Within phonons alone in PBEsol, at 300 K, B$_8$ScTi$_2$V (space group No. 69) is found to have a 300 K mean free path of conduction electrons of 28.0 nm. Within phonons alone in PBEsol, at 300 K, Heusler GeNi$_2$Zn is found to have a 300 K mean free path of conduction electrons of 5.4 nm. Within phonons alone in PBEsol, at 300 K, GeK$_2$Pt$_2$ (space group No. 71) is found to have a 300 K mean free path of conduction electrons of 6.3 nm. ScTi2B6 (space group P6/mmm) was studied in phonons alone in PBEsol, at 300 K, where its 300 K mean free path of conduction electrons equals 22.2 nm. Heusler Pd$_2$ScSn was studied in phonons alone in PBEsol, at 300 K, where its 300 K mean free path of conduction electrons equals 3.5 nm. Within phonons alone in PBEsol, at 300 K, B$_6$Nb$_5$Ni$_2$Tc (space group No. 38) is found to have a 300 K mean free path of conduction electrons of 5.9 nm. AlSiY (space group No. 63) was studied in phonons alone in PBEsol, at 300 K, where its 300 K mean free path of conduction electrons equals 12.4 nm. CdDyGa (space group No. 189) was studied in phonons alone in r2SCAN, at 300 K, where its 300 K mean free path of conduction electrons equals 20.9 nm. Within phonons alone in r2SCAN, at 300 K, CuRh$_5$Y$_6$ (space group No. 65) is found to have a 300 K mean free path of conduction electrons of 12.6 nm and an intrinsic (phonon-limited) resistivity ρ at 300 K of 14.09 μΩ-cm. La4Zn2O (space group I4/mmm) was studied in phonons alone in r2SCAN, at 300 K, where its 300 K mean free path of conduction electrons equals 6.8 nm and its resistivity due to phonon scattering at 300 K, calculated with the r2SCAN functional and any correction for spin-orbit interaction equals 52.69 μΩ-cm. Within phonons alone in r2SCAN, at 300 K, Cu$_3$Pd$_2$ (space group No. 83) is found to have a 300 K mean free path of conduction electrons of 51.1 nm. Al$_2$CaGe$_2$Zn$_2$ (space group No. 164) was studied in phonons alone in PBEsol, at 300 K, where its 300 K mean free path of conduction electrons equals 18.7 nm. CNb$_2$ (space group No. 164) was studied in phonons alone in PBEsol, at 300 K, where its 300 K mean free path of conduction electrons equals 7.1 nm. Al$_4$Be$_{16}$Rh$_3$Ru (space group No. 215) was studied in phonons alone in PBEsol, at 300 K, where its 300 K mean free path of conduction electrons equals 18.4 nm. Within phonons alone in PBEsol, at 300 K, BaNa$_2$O (space group No. 139) is found to have a 300 K mean free path of conduction electrons of 27.0 nm. As$_3$Ca$_2$GaInPt (space group No. 156) was studied in phonons alone in PBEsol, at 300 K, where its 300 K mean free path of conduction electrons equals 2.4 nm.